Calculated properties

HSE06 on r2SCAN geometries predicts that the 12 Zn atoms in amorphous 4:1:1 indium-gallium-zinc oxide (non-defective cell, melt-quench realization 5) (remark: such values missed their lab check; a learned potential made the glass) has an average magnitude of the ⁶⁷Zn quadrupole coupling constant C_Q over all Zn atoms of 17.7 MHz, a mean absolute ⁶⁷Zn C_Q of the 6 ZnO4 sites of 19.7 MHz and a mean absolute ⁶⁷Zn C_Q of the 6 ZnO5 sites of 15.7 MHz.
HISS predicts that oxygen vacancy with incorporated nitrogen near the interface between amorphous ZrO₂ and the amorphous SiO₂ beneath it (a-ZrO₂ side of interface 1, d = 1.2 Å) (remark: one site in one model; a metastable level in HSE06; the same calculation in HSE06 missed its lab check) has a (0/-1) charge transition level above the VBM of amorphous ZrO₂ of 2.57 eV.
r2SCAN on HSE06 geometries predicts that the C_Al–F_O pair in α-aluminum(III) oxide (space group R3̄c) (charge +3, spin 1/2, about C1 symmetry, nucleus: O with 3 Al at 1.88 to 2.00 Å, with the most spin) has a ¹⁷O nuclear quadrupole coupling e²Qq/h of -10.1 MHz and a Voronoi spin population of the atom of 0.668 electrons.
r2SCAN on HSE06 geometries predicts that the Al_Si–Au_Si pair in diamond cubic elemental silicon (charge 0, spin 1, about C3v symmetry, nucleus: Au with 3 Si at 2.42 Å and 1 Al at 2.56 Å, part of the defect and with the most spin) (remark: the ground state is unsure) has a Voronoi spin population of the atom of 0.287 electrons.
DFT (PBEsol) gives a platinum(335) slab (space group Fm3̄m) (stepped surface with (111) terraces, unreconstructed) (remark: not checked against measurements) a workfunction of 5.72 eV. In experiments on Pt (Fm-3m), the work function is 5.36 eV (approximate value).
r2SCAN on HSE06 geometries predicts that the Fe_Ga–Mg_Ga pair in wurtzite gallium mononitride (space group P6₃mc) (charge -1, spin 5/2, about Cs symmetry, nucleus: Ga with 4 N at 1.91 to 1.96 Å, 3.21 Å from the atom with the most spin, mean of 2 alike) has a CQ(⁶⁹Ga) of -10.7 MHz and a Voronoi spin population of the atom of 0.010 electrons.
DFT (r2SCAN) gives an O atom (bonded to 2 In and 1 Ga; to 3 In without the defect; 3.32 Å from the defect) at interstitial H (charge +1; as a hydroxyl; nearest metals Zn at 2.4 Å, Zn at 2.4 Å, In at 2.6 Å, Ga at 2.7 Å and In at 2.9 Å) in amorphous 5:1:6 indium-gallium-zinc oxide (remark: such values missed their lab check; a learned potential made the glass) a ¹⁷O NMR quadrupolar coupling parameter C_Q of 4.75 MHz and an electric field gradient asymmetry parameter of 0.53.
RPBE//r2SCAN+rVV10 predicts that the reaction In(CH3)2* → InCH3* + CH3* (decomposition of an adsorbed fragment; the group's CH3 moves to a surface In atom that is three or more bonds from its site, and its In atom bonds to a surface In atom that is bonded to its site) at two bonded surface atoms (In-CH3 and As-In(CH3)2) on otherwise unpassivated InAs(110) surface (1.57 nm² slab cell) (remark: not checked against measurements) has a ΔE_rxn of 0.25 eV and an E_rxn to the product, at the best site located of 0.10 eV.
r2SCAN ΔSCF on r2SCAN+rVV10 geometries gives a C atom (bonded to 3 H and C) of intact adsorbed (1,5-cyclooctadiene)(ethylcyclopentadienyl)iridium on adsorbate-free Ir(111) (adsorption density 0.63 nm⁻²) (remark: not checked against measurements; partly dissociated, with a bond stretched by over 18%) an initial-state part of the C 1s shift (relative to C bonded to 3 H and C in gaseous Ir(EtCp)(cod), after adding the adsorbate-free surface's work function) of 1.26 eV.
TASK on r2SCAN geometries predicts that InSb (F-43m) with Ge on 1.56% of the Sb sites (2.3×10²⁰ cm⁻³) (periodic array of neutral dopants, at the undoped r2SCAN+rVV10 lattice, no spin-orbit coupling) (remark: the same calculation in HSE06 missed its lab check) has a calculated ΔEg on doping (host-like band edges) of -0.019 eV.
DD-RSH-CAM predicts that a Rh_Zr center in monoclinic zirconium(IV) oxide (remark: less sure for a partly filled d or f shell) has a charge-state transition level (3-/5-) referenced to the VBM of 6.00 eV and a charge-state transition level (3-/5-) under the CBM of 0.33 eV.
B2GP-PLYP-D3(BJ)//ωB97X-D3(BJ) predicts that electron-induced heterolysis of gas-phase Cr(C₆H₆) into the Cr anion and the C₆H₆ cation (remark: not checked against measurements) has a thermochemical threshold at 0 K of 8.93 eV.
r2SCAN on r2SCAN+rVV10 geometries predicts that a surface As atom (bonded to 3 Ga, and to Ga of the adsorbate; 0.2 Å below the adsorbate-free surface's top heavy atom) beside intact adsorbed GaEt3 on bare GaAs (110) substrate (adsorption density 0.74 nm⁻²) (remark: at best metastable, as a reacted form is lower) has a ground-state partial charge on As from Bader analysis of -0.72 e and a final-state Bader charge of As, including the core-hole charge of -0.76 e.
PBE0-D3(BJ)/SMD//B3LYP-D4 predicts that the aqueous cleavage of the Si-N bond of SiH(OH)2-NHSiH3 (a cluster model of silicon nitride) by F⁻ with NH4⁺ (3 further explicit waters, etchant at 1 mol/L, its parts already together, associative path) (remark: this method missed its lab check; ωB97M-V's Si-N barriers are far below those from measured etch rates) has an activation free energy at 25 °C (largest rise from the reactants or any earlier minimum) of 50.2 kJ/mol and a log₁₀(k_TST/s⁻¹) per bond (25 °C, [preassociated etchant] = 1 M) of 4.0.
LAK on r2SCAN geometries predicts that an O atom (bonded to 3 In and 1 Zn; 3.76 Å from the defect) at an O vacancy (charge 0; the missing O was bonded to 2 In and 2 Zn; nearest metals In at 1.7 Å, In at 2.0 Å, Zn at 2.1 Å, Zn at 2.5 Å and In at 3.6 Å) in a-In-Zn-O (cation ratio In:Zn = 1:1) (remark: such values missed their lab check; a learned potential made the glass) has a ¹⁷O NMR quadrupolar coupling parameter C_Q of -1.70 MHz.
hybrid DFT (HSE06) gives a substitutional bismuth impurity at the aluminum site in ordered Ga0.875Al0.125As (space group F-43m, cubic) (an ordered alloy, with the pure elements as reservoirs) (remark: not checked against measurements) a formation energy with the Fermi level at midgap of 2.98 eV, a ground-state defect charge for EF − EV = Eg/2 of 1 e, a formation energy at the VBM for charge state +2 of 1.82 eV, a formation energy at the VBM for charge state +1 of 2.23 eV and a formation energy at the VBM for charge state 0 of 3.15 eV.
RPBE//rev-vdW-DF2 gives atomic F adsorbed on Al/Cu-terminated η2-CuAl(001) (axes b < c < a) (remark: the same calculation in rev-vdW-DF2 missed its lab check on binding energies) a harmonic Gibbs free energy of adsorption at 10 Pa and 200 °C of -4.41 eV, a harmonic Gibbs free energy of adsorption at 10 Pa and 300 °C of -4.21 eV and a harmonic Gibbs free energy of adsorption at 10 Pa and 400 °C of -4.01 eV.
hybrid DFT (HSE06) gives a Nᵢ center in alpha-dibismuth tritelluride (remark: a lower state may be missing; spin-orbit coupling matters here, and is left out; this method missed its lab check) a charge-state transition level (0/1-) referenced to the VBM of 0.10 eV and a charge-state transition level (0/1-) under the CBM of 0.76 eV.
ωB97X-D3(BJ) predicts that the reactant complex of the gas-phase abstraction Ru(C2H5)Cp(CO)2 + O → Ru(CH3CH)Cp(CO)2 + OH (triplet) has a r_C–H (bond cleaved in the reaction) of 1.10 angstrom, a MBO of the C–H bond that breaks in the reaction of 0.95, a r(O–H) for the bond made in the reaction of 4.56 angstrom and a Mayer bond index of the O-H bond that the reaction creates of 0.00.
r2SCAN+rVV10//rev-vdW-DF2 gives the reaction MoOCl3* + Zn* → MoOCl2* + ZnCl* on Mo(110) precovered with 14.3 Zn per nm² (1.12 nm² cell) (remark: the same calculation in rev-vdW-DF2 missed its lab check on clean surfaces' barriers; a lower minimum lies just before the saddle; the top lies below the separated reactants or products) an activation energy relative to the separately adsorbed reactants of -0.07 eV.
r2SCAN ΔSCF gives the Ta_Hf–Nᵢ pair in monoclinic hafnium(IV) oxide (charge 0, on the O site with 3 Hf at 2.04 to 2.14 Å, atom: Ta with 7 O at 1.99 to 2.30 Å and 1 N at 2.04 Å, part of the defect) (remark: such values missed their lab check, which had only other elements; the frozen core may make Ta's shifts 10 to 20% too large) a Ta 4f XPS chemical shift vs. Ta on the Hf site (q = +1) of -0.75 eV, an initial-state Ta 4f binding-energy shift with respect to the Ta_Hf defect with charge +1 of -0.65 eV and a final-state component of the Ta 4f CLS (vs. Ta_Hf with q = +1) of -0.10 eV.
rev-vdW-DF2 predicts that the reaction TiCpCl3* → TiCpCl2* + Cl* on Si-terminated C54-TiSi2(111) precovered with 17.6 Ti per nm² (simulation cell of 1.36 nm² in the surface plane) has a transition-state Ti–Cl bond length for the bond being broken of 3.48 angstrom, a magnitude of the TS imaginary frequency with the slab atoms held fixed of 19 cm⁻¹, a net Bader charge of the adsorbate at the transition state of -2.11 e and a change in forward activation energy on including zero-point energy of -0.04 eV.
DD-RSH-CAM gives interstitial Ru in Ge4SeS3 (space group P-1) (an ordered alloy) a shortest Ru–Ge separation, defect charge +2 of 2.35 angstrom, a shortest Ru–S separation, defect charge +1 of 2.37 angstrom, a shortest Ru–S separation, defect charge 0 of 2.34 angstrom, a shortest Ru–S separation, defect charge -1 of 2.32 angstrom and a shortest Ru–S separation, defect charge -2 of 2.29 angstrom.
optB88-vdW//rev-vdW-DF2 gives Al(N(CH₃)₂)F₂(ads) → AlF₂(ads) + N(CH₃)₂(ads) on D0₂₃ ZrAl₃(110) (Al-terminated) (remark: this method puts whole depositions too far uphill) a ΔE of reaction with adsorbates at infinite separation of 0.14 eV.